At the DFT-r2SCAN level, Li5HF4 (C2/m) shows a mean electron effective mass of 0.88 m_e.